Task: estimate the TASK result for an As dangling bond (backed by three Ga) with O in place of the As near the interface of HfO2 on GaAs(110) (1.1 Å into the GaAs from interface 2, the lower (110) face of GaAs against HfO2) (remark: one site in one model; a metastable level in HSE06; the defect moves or rebonds away from this site; includes a wider rearrangement of the stack; the carrier is trapped on other atoms nearby; the same calculation in HSE06 missed its lab check).
Answer: defect transition level (-1/-2) above EV of GaAs 0.12 eV

Q: What does HISS give for H_i near Al2O3/As-terminated GaAs(001) (defect 1.0 Å deep in GaAs from its bottom As-terminated (001) face (interface 2, with Al2O3), +1 state bonded to 1 As, -1 state to 1 As) (remark: one site in one model; the same calculation in HSE06 missed its lab check)?
A: The defect transition level (+1/-1) above EV of GaAs is 1.17 eV.